PBE0-D3(BJ)/SMD//B3LYP-D4 with 12 explicit outer waters predicts that the stepwise complex formation reaction [Ru(H2O)6]²⁺ + Br⁻ ⇌ [RuBr(H2O)5]⁺ + H2O in aqueous medium (remark: the same calculation in ωB97M-V/SMD missed its lab check; the method's mean absolute error on like measurements is 3.3 log units; a structure keeps a stray imaginary mode) has a log10 of the binding constant at 25 °C of 1.9. rev-vdW-DF2//r2SCAN+rVV10 predicts that the etch reaction MgF2(s) + 2 Htfac(g) → Mg(tfac)2(g) + 2 HF(g) (tfac = trifluoroacetylacetonate) of bulk MgF2 (P42/mnm) (remark: only r2SCAN+rVV10 has a lab check's verdict) has an overall reaction energy per atom removed of 2.38 eV. r²SCAN gives an extra F atom in amorphous W36Si14N50 (in one cell, at the highest saddle of the easiest endless path, with nearby atoms Si 1.76, W 2.05, N 2.25 Å away, without zero-point energy) (remark: not checked against measurements; the glass itself settled at a site, which makes this unsure; a most stable site has a host atom moved to another place, and a lower one may have been missed; for H in metallic glasses such barriers are mostly above the measured ones; a learned potential made the glass) an activation energy of diffusion of 4.31 eV. rev-vdW-DF2 predicts that an ordered monolayer of the thiol C10H5F17S (R-SH → RS* + ½ H2, R = 1H,1H,2H,2H-perfluorodecyl) on pristine (0001) facet of Re (remark: not checked against measurements; a small difference, which magnifies errors) has a reaction energy per added molecule (on going from 2.54 to 3.05 per nm², negative if favourable) of -3.2 eV and a reaction energy per added molecule (on going from 3.05 to 3.81 per nm², negative if favourable) of -2.4 eV. r²SCAN gives an O atom (bonded to 2 In and 1 Ga; 2.60 Å from the defect) at an O vacancy holding two H (charge +2; as one H on metal and a hydroxyl; the missing O was bonded to 2 In and 2 Ga; nearest metals Ga at 1.9 Å, Ga at 2.4 Å, In at 2.5 Å, In at 3.0 Å and In at 3.4 Å) in amorphous In-Ga-Zn oxide (In:Ga:Zn = 2:3:1) (remark: not checked against measurements; a learned potential made the glass; without the cell's charged background, about 0.2 eV higher per unit of positive charge; with the core hole its sign may differ) an initial-state O 1s binding-energy shift (relative to its element's mean in the defect-free film) of 0.37 eV and an initial-state O 1s binding-energy shift (relative to the same atom without the defect) of 0.29 eV. PBEsol ΔSCF on r2SCAN+rVV10 geometries predicts that a surface Cu atom (bonded to 2 H and O, and to C of the adsorbate; 0.6 Å below the adsorbate-free surface's top heavy atom) beside reacted AlMe2(OiPr) (split into C4H10AlO (on Cu and O) and CH3 (on O)) on clean Cu2O(111) surface (adsorbed at an areal density of 0.81/nm²) (remark: its lab check passed, but had no case like this; another termination may be more stable; the surface is metastable, as it has a lower form; includes a rearrangement of the slab; other products may be lower; less sure for a transition metal in a compound) has a core-level Cu 2p3/2 binding-energy shift (relative to the substrate's own line) of 0.59 eV. PBEsol at r2SCAN's lattice gives a Sc-for-Hf substitution paired with a N-for-O substitution in ordered Hf0.5Zr0.5O2 (Pc, #7) (polar orthorhombic phase, Hf and Zr in alternate (001) planes, charge 0, at a 3-fold site of O, C1 symmetry, local vibrational mode: the only one, mainly a stretch of O-N) (remark: its lab check passed, but had no case like this; may lie within the host's longitudinal optical band) a harmonic wavenumber of 823 cm-1. r2SCAN+rVV10 predicts that the band of the O-H stretch of hydrogen-bonded OH bonded to Si (one mode per cell) at the reacting site before the step O-MoOCl3* + H → O-MoOCl2* + HCl (earlier: MoOCl4 binds at O-H and loses Cl as HCl) on α-cristobalite SiO2(101) with 4.9 single silanols per nm² (1.6 nm² cell) (remark: not checked against measurements) has an infrared intensity (per cell, field normal to the surface) of 130 km/mol. RPBE//rev-vdW-DF2 predicts that BH3 adsorbed on Mo(321) precovered with 3.0 (CH3)3CN per nm² (1.67 nm² cell) (remark: the same calculation in rev-vdW-DF2 missed its lab check on clean surfaces; the layer rearranges into a lower form than its reference; the search may have missed a lower arrangement of the layer) has an adsorption energy (negative if bound) of -2.35 eV. r2SCAN+rVV10 predicts that a free-standing (100) film of 6 cation layers cut from polar orthorhombic (Pca21) HfO2 (polar axis c, 1×2 cell, bare, doped with 1 Al for Hf and 1 F for O per 51 Å² cell, dopants in the middle layers) (remark: not checked against measurements; the doped film is only metastable) has a mean change on doping in the bond vectors of cation layer 1 (counted from the surface, mean of both faces) of 0.22 Å, a mean change on doping in the bond vectors of cation layer 2 (counted from the surface, mean of both faces) of 0.24 Å and a mean change on doping in the bond vectors of cation layer 3 (counted from the surface, mean of both faces) of 0.36 Å. r²SCAN predicts that antipolar orthorhombic (Pbca) ZrO2 with La on 6.25% of the cation sites and compensating vacancies on 1.56% of the O sites (clamped to the polar phase's (111) plane at -2% biaxial strain, in its own lowest orientation, one quasi-random Zr30La2O63 cell) (remark: not checked against measurements) has a shortest edge of the pseudocubic cell of 5.039 Å, a middle edge of the pseudocubic cell of 5.102 Å and a longest edge of the pseudocubic cell of 5.265 Å. HSE06 on r2SCAN geometries gives bulk InAs (F-43m) in which Sb substitutes for 6.25% of the As (N_Sb = 1.1×10²¹ cm⁻³) (periodically arranged neutral impurities, cell dimensions from r2SCAN+rVV10 for the undoped crystal, no spin-orbit interaction) (remark: not checked against measurements) a shift of the valence band edge on doping (aligned at the host's cores) of 0.064 eV, a spectral weight kept by the valence band edge of 97 %, a share of the valence band edge on Sb of 10 %, a shift of the conduction band edge on doping (aligned at the host's cores) of 0.097 eV, a spectral weight kept by the conduction band edge of 98 % and a share of the conduction band edge on Sb of 2.8 %.